DFT results

- Rb2KRhCl6 in P-3m1, (11-20) surface, 10.5 Å film: DFT (r2SCAN) theoretical energy gap 1.7 eV